Q: What does revTPSS give for MnRh2Al3 [P4/mmm]?
A: The average DOS within approximately ±0.2 eV of the Fermi level is 0.314 states/eV per atom, the spin polarisation of the electronic states near the Fermi level is 4.69 % and the largest local magnetic moment (spin contribution) is 2.455 Bohr magnetons.

Q: What does PET-OMAD-S (machine-learned potential) give for tetragonal TiIr2Zn [P4/mmm]?
A: The c44 is 126.9 GPa, the Hill-averaged Poisson ratio is 0.360, the polycrystalline P-wave velocity is 4.666 km s⁻¹, the S-wave velocity of the polycrystalline material is 2.184 km s⁻¹ and the Debye temperature from elastic constants is 304.4 K.

Q: What does PBEsol give for hexagonal ordered Sc2In0.5Al0.5 [P-6m2]?
A: The bulk modulus B is 74 GPa.

Q: What does PET-OMAD-S (machine-learned potential) give for BaSrSeSO8 [P3m1] (-1% biaxial strain in the (10-10) plane)?
A: The average volume per atom is 17.5 Å³/atom.